ωB97M-V/SMD//B3LYP-D4 predicts that the transition state in the aqueous cleavage of the Si-H bond of SiH2(SiH3)-H (a cluster model of silicon) by HF with H3O⁺ (3 further explicit waters, etchant at 1 mol/L, its parts already together, direct path with no adduct; at this point: Si-F forms, Si-H breaks and 3 H transfers) has a Si(central)–H(leaving) Wiberg index of 0.46, an IAO-derived charge of the silicon center of 0.68 e, an IAO partial charge of the leaving hydrogen atom of -0.26 e and a Wiberg bond order (WBO) of the forming silicon–fluorine bond of 0.36.